Simulation summary

L12 Pd3Ti, under biaxial strain of -0.75% in the (111) plane by DFT (r2SCAN) (remark: doubtful: the average over energy may be far from the value at the Fermi level itself, and can even change the other way) → average DOS within approximately ±0.2 eV of the Fermi level 0.497 states/eV per atom
A15 V3Sb [Pm-3n] by DFT (PBEsol) → average DOS within approximately ±0.2 eV of the Fermi level 0.657 states/eV per atom
AlCaGaS4 [Cmcm] by DFT (r2SCAN) → effective mass of electrons 0.49 m_e
BeCdSe2 [Cm], under biaxial strain of -1.5% in the (010) plane by DFT (r2SCAN) → unit cell dimension a 12.87 Å, b 3.964 Å, cell length c 6.953 Å, mass per unit volume 5.291 g cm⁻³, average nearest-neighbor distance 2.324 Å, shortest Cd–neighbor distance in the first coordination shell 2.609 Å
L12 MnNi3 [Pm-3m], -2% uniaxial strain along [110] by optB88-vdW → average DOS within approximately ±0.2 eV of the Fermi level 1.103 states/eV per atom, Fermi velocity averaged over the Fermi surface 2.412 10⁵ m/s, degree of spin polarisation around EF 6.15 %, maximum site-projected spin moment 3.143 μ_B, strain energy 3.606 meV atom⁻¹, uniaxial stress (tension positive) -5.369 GPa; vs measured: unstrained MnNi3 (Pm-3m): ordered moment = 3.2 μB (for Mn, ordered alloy)
Ir2Ru [Immm] by DFT (PBEsol) → average DOS within approximately ±0.2 eV of the Fermi level 0.858 states/eV per atom, Fermi velocity averaged over the Fermi surface 6.108 10⁵ m/s, intraband plasma frequency ωp (isotropic average) 9.225 eV, direction-averaged ρλ 4.426 10⁻¹⁶ Ω m²
Au2CuNb3Zn6 [Cmmm], uniaxial [010] strain of -3.6% by HISS+SOC → calculated band-gap energy 0.0 eV
MoGeO2 [C2/m] by DFT-LDA → Debye temperature from elastic wave velocities 510.3 K
AgAsBa2 [R3m] by DFT (PBEsol) → lowest zone-center optical phonon frequency (negative if imaginary) 56.76 cm⁻¹
Bi2CaZr [R-3m], uniaxial [1-100] strain of -2.4% by DFT (PBEsol) → average volume per atom 29 Å³/atom
Gd3ScN [Pm-3m] by DFT (PBEsol) → C44 43.53 GPa, maximum site-projected spin moment 6.998 μ_B, Voigt-Reuss-Hill Poisson ratio ν_VRH 0.265, polycrystalline longitudinal sound velocity 4.040 km s⁻¹, S-wave velocity of the polycrystalline material 2.284 km s⁻¹, Debye temperature from elastic wave velocities 265.6 K
BiIO2Sn [I4mm] by rev-vdW-DF2 (remark: doubtful) → harmonic mean of the directional hole effective masses 1.348 m_e